formula & symmetry & system & functional & calculated energy gap [eV] & measured \\
\hline
Lu2Cu2SrPbS6 & Amm2 & - & GGA-PBEsol & 1.43 & - \\
trigonal In$_2$Al$_4$As$_3$Sb$_3$ & #156 & - & r2SCANh & 0.64 & - \\
tetragonal Sc$_4$SiGeO$_{10}$ & #119 & +4.5% [110]/[001] shear strain & GGA-PBEsol & 2.70 & - \\
In2Si2O7 & C2/m & +2% uniaxial strain along [001], other dimensions held & optB88-vdW & 2.77 & - \\
beta-GaS & - & uniaxially strained by +0.75% along [11$\bar{2}$0] & optB88-vdW & 1.65 & unstrained GaS (P63/mmc): band gap 2.53 eV \\
cubic Hf$_3$Cu & #221 & - & GGA-PBEsol & 0.00 & - \\
rhombohedral AuVO$_3$ & #148 & - & r2SCANh & 1.35 & - \\
MgAu4P2 & P42/mnm & - & HSE & 0.00 & - \\